Computed values

Task: estimate the r2SCAN+rVV10 result for Ge$_{2}$PtRb$_{2}$ (P$\bar{1}$, #2).
Answer: magnetic moment 0.00 μB per atom

Task: estimate the DFT-r2SCAN result for C$_{2}$CaO$_{6}$Zn (P$\bar{4}$n2, #118).
Answer: formation energy -1.98 eV per atom

Task: estimate the r2SCAN+U result for GeV2MoO10 (P-1).
Answer: swelling on filling with Li -7.0 %, mean voltage on filling with Li 2.92 V, energy above rivals once filled with Li 64 meV per atom, Li atoms taken up per formula unit 1 and mean binding energy of Li in the voids 2.92 eV

Q: What does RPBE give for the (100) surface of AgMg8Cd7Te16 (Pm)?
A: The adsorption energy of whole H2O in RPBE is -0.25 eV.

Q: What does DFT-r2SCAN give for the (010) surface of HP-clinoenstatite MgO$_{3}$Si?
A: The surface energy is 1.10 J/m².

Task: estimate the HSE06+D3 result for CsLiZn2Al2Te6 (C2221).
Answer: formation energy -0.71 eV per atom

Q: What does DFT-r2SCAN give for AlCa$_{2}$FeO$_{6}$ (P2$_{1}$/c, #14)?
A: The magnetic moment is 0.00 μB per atom.

Q: What does r2SCAN+U (on a learned potential's structures, which DFT didn't relax again where its forces were small, with any size correction from that potential's own relaxations) give for Ac$_{4}$Co$_{3}$MoO$_{12}$ (P2$_{1}$/c, #14) (ion: O, by: vacancy, directions: 3) (remark: here with no correction for the supercell's size)?
A: The migration barrier for O by vacancies in all three directions is 0.30 eV.

Task: estimate the the study of adsorption in HSE06+D4 (starting from r2SCAN's structures) result for the (100) surface of Sc4GeP3 (Pm-3m).
Answer: adsorption energy of H by HSE06+D4 -0.59 eV

Q: What does RPBE give for the (101) surface of CoLuSi (Pnma, #62) (remark: on (101), next to Co and Lu)?
A: The barrier to splitting gaseous N2 in RPBE is 0.16 eV.

Task: estimate the r2SCAN+U result for CrO$_{4}$U (Pbcn, #60).
Answer: magnetic moment 0.67 μB per atom

Q: What does DFT-r2SCAN give for NaCl-type LaO?
A: The bulk modulus is 135 GPa.

Q: What does DFT-r2SCAN give for the (100) surface of Sc2ZrO (Cmmm)?
A: The work function is 3.53 eV.

Q: What does DFT-r2SCAN give for the (0001) surface of CsSTe$_{2}$Th$_{2}$ (P$\bar{3}$m1, #164)?
A: The surface energy is 0.34 J/m².

Task: estimate the DFT-r2SCAN result for Ag$_{2}$Ca$_{2}$Nd (P4/mbm, #127) (face: (0 0 1)).
Answer: mean surface energy of the equilibrium shape 0.78 J/m², share of the equilibrium shape on its main form of face 35 %, flatness of the equilibrium shape 1, elongation of the equilibrium shape 1, sphericity of the equilibrium shape 0.96 and formation energy of a 5 nm particle -0.054 eV per atom

Q: What does r2SCAN+rVV10 give for Cu$_{2}$KSe$_{4}$Si (I$\bar{4}$2m, #121) (remark: the magnetic order is undecided)?
A: The largest atomic moment is 0.09 μB, the magnetisation is 0.03 T, the size of the spin polarisation at Fermi level is 0.00 % and the lead of parallel spins over the best other order is 2 meV per magnetic atom.